First-principles data

Compound & Space group & Method & Result \\
\hline
BaSr₂LaPd & P4/mmm & r²SCAN & plasma frequency 2.12 eV; square root of the mean-square Fermi velocity 3.20 ×10⁵ m/s; λ × ρ_0 36.3 ×10⁻¹⁶ Ω m²; lowest free-carrier plasma energy 1.97 eV; ħω_p (max) 2.40 eV; ρ × λ (best axis) 27.2 ×10⁻¹⁶ Ω m² \\
TlScW₂O₈ & C2/c & r²SCAN & zz component of the W electric-field-gradient tensor in its principal axis system 22.0 ×10²¹ V/m²; asymmetry parameter of the electric field gradient at W 0.75 \\